Experiment gives Cr on Al2O3 a work of adhesion of 2.02 J/m² (single crystal, (0001) face, liquid metal).
Q: What does r2SCAN+rVV10 give for the Cr(110)–Al2O3(100) (β-gallia structure) interface (remark: this method failed a lab check: a work of adhesion's change between two substrates)?
A: The interfacial cleavage energy is 0.800 J/m2, the work of adhesion W_ad (at most 2γ_metal) is 0.797 J/m2 and the Young–Dupré contact angle is 138 degrees.

Q: What does r2SCAN+rVV10 give for the tetragonal Bi2O2Te(101)/cubic NaCl(100) interface?
A: The work of separation (WoS) is 0.298 J/m2, the d_min (film–substrate) is 2.47 Å and the potential step due to the interface dipole is -0.0346 eV.

Task: estimate the HSE06 with spin-orbit coupling where it matters, at 300 K result for CdGeIn2N4 (space group Pmn2_1, no. 31) (carriers: electrons).
Answer: HSE06 electron DOS mass 0.13 m₀

Task: estimate the r2SCAN+rVV10 with HSE06 band edges result for PtTe2 monolayer contacted by VTe2 (remark: this method failed a lab check: a barrier's change between two contacts, against spectra).
Answer: Schottky barrier to the conduction band 0.678 eV and Schottky barrier to the valence band -0.0273 eV

Q: What does r2SCAN+rVV10 with HSE06 band edges give for Im-3m Mo(111) on P-3c1 Mg4Nb2O9(0001) (remark: this method failed a lab check: a barrier's change between two metals on one substrate)?
A: The Schottky barrier to the conduction band is 0.806 eV and the Schottky barrier to the valence band is 4.44 eV.

Task: estimate the r2SCAN+rVV10 with HSE06 band edges result for hexagonal Ho(0001) on top of B1 MgO(100) (remark: this method failed a lab check: a barrier's change between two metals on one substrate; 4f levels left out).
Answer: Schottky barrier to the conduction band 1.73 eV and Schottky barrier to the valence band 4.97 eV

Q: What does r2SCAN give for Hf2RuZn (space group Fm-3m, no. 225)?
A: The average volume per atom is 17.4 A^3/atom.

Task: estimate the r2SCAN result for a (12-30)-oriented AlHf6PtSb surface (space group P-6, no. 174).
Answer: E_surf 2.00 J/m2

Q: What does r2SCAN+rVV10 give for the bct In(001)/orthorhombic BaBr2(100) interface?
A: The d_min (film–substrate) is 3.06 Å and the potential step due to the interface dipole is -0.229 eV.

Q: What does r2SCAN+rVV10 give for P42/mnm IrO2(100) on P63/mcm Hf5Al3N(10-10)?
A: The work of separation (WoS) is 6.36 J/m2, the d_min (film–substrate) is 1.77 Å and the Φ(film) − Φ(substrate) is 1.59 eV.

Q: What does HSE06 with spin–orbit coupling give for the InAs/Al0.625Ga0.375As0.375Sb0.625 heterojunction, pseudomorphic on InP(001)?
A: The conduction band offset of the second layer with respect to the first layer is 1.18 eV, the valence band offset of the first layer with respect to the second layer is -0.116 eV, the theoretical energy gap of the first layer is 0.319 eV and the theoretical energy gap of the second layer is 1.38 eV.

Task: estimate the r2SCAN+rVV10 result for ZrNCl monolayer contacted by TiC(100).
Answer: unrelaxed work of adhesion 0.368 J/m2, interlayer distance 3.12 Å, WF of the contact 4.65 eV and vacuum-level shift ΔE_vac upon sheet adsorption 0.106 eV

Q: What does r2SCAN+rVV10 give for the tetragonal MgF2(100)/hexagonal MoTe2(0001) interface?
A: The work of separation (WoS) is 0.244 J/m2, the d_min (film–substrate) is 3.30 Å and the potential step due to the interface dipole is 0.318 eV.

Task: estimate the r2SCAN+rVV10 with HSE06 band edges result for ReO3-type ScF3(110)/orthorhombic P2O5(100).
Answer: valence band offset of the film with respect to the substrate -0.621 eV and conduction band offset of the film with respect to the substrate 0.565 eV

Task: estimate the r2SCAN result for Os2ScZr (space group P4/mmm, no. 123).
Answer: average volume per atom 17.0 A^3/atom

Task: estimate the r2SCAN result for HfTi3Fe4Sb4 (space group P-43m).
Answer: enthalpy of formation -0.35 eV per atom

Q: What does r2SCAN+rVV10 give for Fm-3m Pt(110) on Pm-3m TlCl(110), fit 2?
A: The d_min (film–substrate) is 2.37 Å and the potential step due to the interface dipole is 1.02 eV.

Task: estimate the r2SCAN+rVV10 with HSE06 band edges result for P4/mbm KAlF4(001) on C2/c BiVO4(010).
Answer: valence band offset of the film with respect to the substrate -0.859 eV and conduction band offset of the film with respect to the substrate 5.70 eV

Q: What does r2SCAN+rVV10 give for the cubic NaCl(100)/hexagonal InN(10-10) interface?
A: The work of separation (WoS) is 0.528 J/m2, the d_min (film–substrate) is 2.43 Å and the potential step due to the interface dipole is -0.887 eV.

Q: What does r2SCAN+rVV10 give for the orthorhombic Ca2SiO4(010)/tetragonal Sr3SiO5(110) interface?
A: The work of separation (WoS) is 1.58 J/m2, the d_min (film–substrate) is 2.21 Å and the potential step due to the interface dipole is 0.379 eV.

Task: estimate the r2SCAN result for ZrTa3W4 (space group Im-3m).
Answer: B_0 234 GPa

Task: estimate the r2SCAN+rVV10 result for the cubic ScB12(100)/orthorhombic K2Se3(010) interface (remark: this method failed a lab check: work of separation).
Answer: work of separation (WoS) 1.48 J/m2

Task: estimate the r2SCAN result for the Re/Cd2SeTe(110) contact.
Answer: areal energy density of the interface 1.55 J/m2

Task: estimate the dielectric-dependent PBE0 result for SiZrO4/4H-SiC (remark: a learned potential made the glass).
Answer: theoretical E_g,ins 7.31 eV